Zn substituting for Mg in BaSrMgIn (F-43m) (1 in 8) was studied in DFT (r2SCAN), where its density of states within about 0.4 eV of the Fermi level equals 0.748 states/eV per atom.
Sr incorporated on the La sublattice in Ga2ScLa (P4/mmm, tetragonal) (1 of 8 replaced) was studied in HSEsol, where its density of states within about 0.4 eV of the Fermi level equals 0.464 states/eV per atom.
Sc5CO5 (100) (C2/m, monoclinic) (14.2 Å thin film) was studied in DFT (PBEsol), where its theoretical band gap equals 0.00 eV.
Within DFT (PBEsol), Ru incorporated on the Fe sublattice in FeNb2B2 (P4/mbm, tetragonal) (1 of 6 replaced) is found to have a lattice constant a of 5.848 Å, a lattice constant c of 3.273 Å, a mean distance from the doped site to its 4 nearest neighbours of 2.366 Å and a change in volume per atom of 0.946 %.
Within SevenNet-l3i5 (machine-learned potential), neutral Se on the Te site (site 4 of 4) in Zn2Hg3SeTe4 (Imm2, orthorhombic) (30-site supercell, all Δμ = 0 relative to the elemental phases) is found to have a formation energy of -0.18 eV.
Within rev-vdW-DF2, neutral Sb on the Y site in Ni4YSb2 (P4_2/mnm, tetragonal) (28-atom simulation cell) is found to have a density of states within about 0.4 eV of the Fermi level of 0.798 states/eV per atom.
Al2Cu2AuAgMn2 (P-4m2, tetragonal) was studied in DFT-LDA, where its theoretical band gap equals 0.00 eV.
Within DFT (r2SCAN), CuAgScY (110) (P4mm, tetragonal) (11.9 Å thin film) is found to have a theoretical band gap of 0.00 eV.